Computed values

* inverse spinel CoGa₂O₄ [Imma]: r²SCAN+U+rVV10 D_calc 6.11 g/cc, formation energy with respect to competing phases 20 meV atom⁻¹